HfSnSi2O8 (Fmm2, No. 42) was studied in TPSS (remark: doubtful: it includes the strain energy of another functional's geometry), where its ΔE_f equals -2.57 eV/atom. Within r2SCAN+rVV10, YAl5N6 (C2/m) is found to have a ΔE_f of -1.41 eV/atom. HfZrTi2O8 (C222) was studied in DFT-PBE, where its ΔE_f equals -3.27 eV/atom. Within DFT-r2SCAN, L11 silver antimony telluride (remark: doubtful: it includes the strain energy of another functional's geometry) is found to have a ΔE_f of -0.10 eV/atom. Experimentally, AgSbTe2 (Fm-3m) has a formation enthalpy of -44.5 kJ/mol (298 K, EMF). Al7P3As4 (C2, No. 5) was studied in vdW-DF-cx (remark: doubtful: it includes the strain energy of another functional's geometry), where its ΔE_f equals -0.54 eV/atom. Within RPBE, RhPt (P4/mmm, No. 123) (remark: doubtful: it includes the strain energy of another functional's geometry) is found to have a ΔE_f of 0.04 eV/atom. InGaAl2O6 (R3, No. 146) was studied in DFT-r2SCAN, where its ΔE_f equals -2.52 eV/atom. Al3AsN2 (Cmc21) was studied in DFT (LDA) (remark: doubtful: it includes the strain energy of another functional's geometry), where its ΔE_f equals -1.26 eV/atom. Within MACE-MPA-0 (machine-learned potential), Sc4Pd3PtSb4 (P-43m) is found to have a ΔE_f of -1.07 eV/atom. Within DFT-r2SCAN, orthorhombic germanium monosulfide (remark: doubtful: it includes the strain energy of another functional's geometry) is found to have a ΔE_f of -0.27 eV/atom. When it is measured, the formation enthalpy is -69 kJ/mol (orthorhombic). Mn3Co3As2P (P-6, No. 174) was studied in MACE-MPA-0 (machine-learned potential), where its ΔE_f equals -0.39 eV/atom. L11 PtCu was studied in SevenNet-0 (machine-learned potential), where its ΔE_f equals -0.17 eV/atom. molybdenum diphosphide (MoP2) (Cmc2_1, No. 36) was studied in DFT-PBE (remark: doubtful: it includes the strain energy of another functional's geometry), where its ΔE_f equals -0.56 eV/atom. Within SCAN, a 2D sheet of GeBiSbTe4 (R3m, No. 160) (1 layer) (remark: doubtful: it includes the strain energy of another functional's geometry) is found to have a ΔE_f of -0.05 eV/atom. Within PET-OMAD-S+D3(BJ) (machine-learned potential), chalcopyrite zinc tin arsenide is found to have a ΔE_f of -0.09 eV/atom. Experiment gives ZnSnAs2 (I-42d) a formation enthalpy of -58.6 kJ/mol. TaWS3Se (C2/m, No. 12) was studied in MACE-MPA-0 (machine-learned potential) (remark: doubtful: it includes the strain energy of another functional's geometry), where its ΔE_f equals -0.85 eV/atom.